Calculated properties

binary-encounter-Bethe (BEB) theory on Hartree-Fock orbitals with an ωB97M-V threshold gives gaseous SiH(NMe2) (name: (dimethylamido)hydridosilicon) (remark: this method missed its lab check) a peak total electron-impact ionization cross section of 11.6 Å².
rev-vdW-DF2 gives *CHOH → *HCO + *H on the Al/Ru-terminated RuAl(110) facet (remark: further bonds break past the saddle) a O-H distance in the transition state (breaking bond) of 1.29 Å, a magnitude of the transition state's imaginary frequency (rigid slab) of 1271 cm-1, a net Bader charge on the adsorbate in the transition state of -0.36 e and a zero-point correction to the forward barrier of -0.16 eV.
r²SCAN+rVV10 predicts that the band of the antisymmetric C-H stretch of CH2 bonded to C and Zn (one mode per cell) at the reacting site after the step O-SiMe3* + ZnEt2 → O-ZnEt* + SiMe3Et (earlier: SiMe3(NMe2) binds at O-H and loses NMe2 as HNMe2) on hydroxylated (101) face of α-cristobalite SiO2 with 4.9 OH nm⁻² present as single silanols (cell area 1.6 nm²) (remark: the product may have lower forms) has a mean length of the stretching bonds of 1.097 Å and a Cartesian force constant between the bond's two atoms (along the bond) of 29.1 eV/Å².
RPBE//rev-vdW-DF2 predicts that the reaction SiH2I2* → SiH2I* + I* on Si-terminated MnP-type RhSi(011) (axes b < a < c) precovered with 4.4 CH2CHCH2 per nm² (surface cell area 1.58 nm²) (remark: the layer rearranges into a higher form than its reference, and a lower one may exist; a lower path may have been missed; the saddle is mainly another motion than the bond's breaking; the reactant is unbound in this method, so this means little) has an activation barrier from the adsorbed reactant of 3.53 eV.
LAK on r²SCAN geometries predicts that a Ga atom (bonded to 5 O; to 4 O without the defect; 3.47 Å from the defect) at an O vacancy (charge +2; the missing O was bonded to 3 Ga and 1 Zn; nearest metals Ga at 1.9 Å, Ga at 2.3 Å, Zn at 2.5 Å, Ga at 2.8 Å and Ga at 3.0 Å) in amorphous Ga-Zn oxide (Ga:Zn = 5:1) (remark: such values missed their lab check; a learned potential made the glass; includes a lasting rearrangement of the glass) has a quadrupole coupling C_Q of ⁷¹Ga of -8.7 MHz.
r²SCAN with HSE06 band edges gives Ru on Ga's site in Ga3AlP4 (P-43m) (an ordered alloy, in the growth that favours it most, with chemical potentials relative to the elements of -0.7 eV for Ru and -0.37 eV for Ga) (remark: not checked against measurements) a formation energy with Fermi level at valence band top (charge +2) of 1.95 eV, a formation energy with Fermi level at valence band top (charge +1) of 1.42 eV, a formation energy with Fermi level at valence band top (charge 0) of 2.35 eV, a formation energy with Fermi level at valence band top (charge -1) of 3.89 eV, a formation energy with Fermi level at valence band top (charge -2) of 5.92 eV and a formation energy with Fermi level at valence band top (charge -3) of 8.76 eV.
RPBE at r²SCAN's lattice gives S on Si's site next to interstitial Ni in diamond cubic Si (Fd-3m) (charge 0, Cs symmetry) a bond length S-Ni (at the defect, 64-site cell, one k-point) of 2.232 Å.
optB88-vdW//rev-vdW-DF2 predicts that MoOCl3* dissociation to MoCl3* + O* on NH/Mo(110) with 10.7 NH species/nm² (surface cell area 1.12 nm²) (remark: the same calculation in rev-vdW-DF2 missed its lab check on clean surfaces' barriers; the layer rearranges into a higher form than its reference, and a lower one may exist; further bonds break past the saddle) has an energy of the transition state relative to the gas-phase reactant of -1.64 eV and an energy of the transition state less that on the clean surface, both relative to the gas of 3.11 eV.
ωB97X-D3(BJ) predicts that an intermediate of the gas-phase ligand exchange Pt(acac)2 + BCl3 → Pt(acac)Cl + BCl2OC(CH3)(CHC(CH3)(O)) (singlet, with both the old and the new bonds; acac: acetylacetonate) has a B-O distance (bond that the reaction forms) of 1.43 Å and a B-O Mayer bond order (bond that the reaction forms) of 1.03.
LAK on r²SCAN geometries predicts that an In atom (neighbours O at 2.03, 2.07, 2.12, 2.15 and 2.16 Å; nearest metal In at 3.14 Å; 4.92 Å from the defect) at an O vacancy with one H 3.2 Å away (charge 0; as H on metal; the missing O was bonded to 2 Ga and 1 Zn; the metals nearest to the vacant site are Ga at 1.8 Å, In at 1.9 Å, Zn at 1.9 Å, Ga at 3.2 Å and Ga at 3.3 Å) in amorphous phase of In-Ga-Zn-O with 2:1:1 cation stoichiometry (remark: a learned potential made the glass; this form is never the stable one in HSE06) has a net s spin on the atom (in its PAW sphere) of 0.003 electrons, a net p spin on the atom (in its PAW sphere) of 0.001 electrons and a net d spin on the atom (in its PAW sphere) of 0.001 electrons.
BEEF-vdW on rev-vdW-DF2 geometries predicts that an ordered monolayer of the alkyne C10H18 (R-C≡CH → RCC* + ½ H2, R = octyl) on bare Al(111) (4.84 molecules per nm², 1 per cell) (remark: not checked against measurements; a thicker slab binds a little more weakly) has a reaction energy per molecule (from the uncoated surface and the gas, negative if favourable) of -0.76 eV.
HSE06 ΔSCF on r²SCAN+rVV10 geometries gives an O atom (bonded to H and C, and to Si of the surface; donating an H bond to N) of intact adsorbed MeOH on non-crystalline Si3N4 with 4.3 F and 4.3 NH terminations per nm² (0.86 nm⁻² coverage) (remark: not checked against measurements; one small patch, and a learned potential made the glass; the surface is metastable, as it has a lower form) a core-level O 1s binding-energy shift (relative to O bonded to H and C in gaseous MeOH) of -0.17 eV.